Simulation summary

Within PBEsol, Si: silicon with 1 C, 1 O, 1 Si and 1 H added, structure 3da2f3 is found to have a relative energy (starting structure = 0) of -0.53 eV.